scalar-relativistic r2SCAN predicts that a free pair of neutral helium and molybdenum atoms (lowest electronic state found, unrestricted calculation) has a ⟨S²⟩(R = 0.07 Å) of 6.00, a ⟨S²⟩(R = 0.1 Å) of 6.00, a ⟨S²⟩(R = 0.125 Å) of 6.00, a ⟨S²⟩(R = 0.15 Å) of 6.00, a ⟨S²⟩(R = 0.2 Å) of 6.00 and a ⟨S²⟩(R = 0.25 Å) of 6.00.
RPBE//rev-vdW-DF2 predicts that SiCH3* + H* → CH4* + Si* on the Si-terminated PtSi(011) surface (b < a < c) (remark: not checked against measurements) has a reaction energy relative to isolated adsorbed species, without coadsorbate interactions of 0.55 eV.
r²SCAN predicts that an Ag atom occupying an Ru site in amorphous Ru80P20 (mean value over the sites sampled) (remark: not checked against measurements; a learned potential made the glass) has an energy of substitution with Ag and Ru chemical potentials taken from the bulk elements of 1.21 eV.
ωB97M-V//ωB97X-D3(BJ) predicts that gaseous SnHI2 (name: hydridodiiodotin) (remark: not checked against measurements) has a vertical ionization energy of 8.32 eV, an adiabatic ionization energy (AIE) of 7.62 eV and an AEA of 3.35 eV.
r2SCAN-D4//ωB97X-D3(BJ) predicts that the gas-phase electron-impact dissociative ionization GeH3(NH2) + e⁻ → H⁺ + GeH2(NH2) + 2e⁻ (remark: not checked against measurements) has a thermochemical threshold at 0 K of 16.88 eV.
ωB97M-V//ωB97X-D3(BJ) predicts that the gas-phase dissociative electron attachment e⁻ + TaF(OH) → TaF + OH⁻ (remark: not checked against measurements; a ground state's spin is unsure) has a thermochemical threshold at 0 K of 3.59 eV.
rev-vdW-DF2//r2SCAN+rVV10 predicts that the removal of one surface atom as SiF2(g) on Si(100)-(2×1), with one H on each dimer atom, after adsorbing 5.1 HF per nm² (1.18 nm² cell) (remark: not checked against measurements; a rebuilt layer, which a real surface needn't reach; an upper bound) has a lowest-energy removal cost among the sites examined, any ligands taken off the surface of 1.86 eV.
rev-vdW-DF2 predicts that CHNC(CH3)NC adsorbed on Al/Co-terminated CoAl(110) (remark: this method missed its lab check) has a ΔE_form with CH4, NH3 and H2 gases as the energy reference of 4.71 eV.
PBE0-D3(BJ)//ωB97X-D3(BJ) gives dissociative electron attachment to gas-phase GeH2(OH2) producing GeH2⁻ and H2O (remark: not checked against measurements) a thermochemical threshold at 0 K of -0.64 eV.
PBEsol on HSE06 geometries predicts that a nearest-neighbor C_{Si}–Va_{Si} pair in zinc-blende SiGe (an ordered alloy, charge -1, spin 1/2, about Cs symmetry, nucleus: Si with 4 Ge at 2.40 to 2.45 Å, 4.33 Å from the atom with the most spin, mean of 2 alike) (remark: the ground state is unsure; may be spin-contaminated; the isotropic part lacks core polarization) has an isotropic HFCC of ²⁹Si of -9.76 MHz and a ²⁹Si anisotropic hyperfine parameter b (with A∥ = a + 2b) of -2.25 MHz.
ωB97M-V//ωB97X-D3(BJ) gives gaseous Ti(NEt2)2⁻ (anion of: bis(diethylamido)titanium) a GS spin multiplicity of 2.
binary-encounter-Bethe (BEB) theory on Hartree-Fock orbitals with an ωB97M-V threshold gives gaseous TiCpCl (name: chloro(cyclopentadienyl)titanium) (remark: not checked against measurements; Hartree-Fock's electronic state may differ from DFT's) a total electron-impact ionization cross section at 8 eV of 0.0960 Å², a total electron-impact ionization cross section at 10 eV of 0.405 Å², a total electron-impact ionization cross section at 12 eV of 1.30 Å², a total electron-impact ionization cross section at 15 eV of 3.29 Å², a total electron-impact ionization cross section at 20 eV of 6.99 Å² and a total electron-impact ionization cross section at 30 eV of 12.2 Å².
RPBE gives V_O near the HfO2/Si(001) interface (0.3 Å into the amorphous HfO2 from interface 1, the upper (001) face of Si against HfO2, total charge 0, reaction: among the atoms of the O vacancy + H2, a step that breaks Si-H, Si-H and O-Hf and forms Si-H and Si-H) (remark: one path at one site in one model; not checked against measurements) a formation energy of the initial state from the neutral site and gas-phase H2 of 0.49 eV and a final-state energy relative to the isolated neutral site and gas-phase H2 of 0.80 eV.
LAK on r2SCAN geometries predicts that an O atom (bonded to 3 Ga; 3.30 Å from the defect) at interstitial H (charge -1; as H on metal; nearest metals Ga at 1.5 Å, Ga at 2.9 Å, Ga at 2.9 Å, Ga at 3.0 Å and Ga at 3.0 Å) in amorphous Ga2O3 (remark: such values missed their lab check; a learned potential made the glass; usually not the lowest form at this charge; includes a lasting rearrangement of the glass) has a nuclear quadrupole coupling constant C_Q of ¹⁷O of 4.75 MHz.
r2SCAN-D4//ωB97X-D3(BJ) gives the gas-phase dipolar dissociation e⁻ + In(SH) → In⁺ + SH⁻ + e⁻ (remark: not checked against measurements) a thermochemical threshold at 0 K of 6.91 eV.
r2SCAN+rVV10 gives bis(2,4-dimethylpentadienyl)ruthenium adsorbed on a full inhibitor layer of acetic acid (bound by AcOH + OH* → C2H3O2* + H2O; 0.7 per nm²) on SiOCH, modeled as methylated amorphous SiO2 with 2.8 Si-CH3 and 1.4 OH per nm² (in-plane cell area 1.45 nm²) (remark: one patch of a glass that a learned potential made; the slab may have a lower form) a nearest-neighbor distance from the molecule's H to surface Si of 3.00 angstrom, a height of the precursor Ru atom above the topmost heavy atom of the undisturbed layer of 2.1 angstrom and a Bader net charge of the adsorbate of 0.01 e.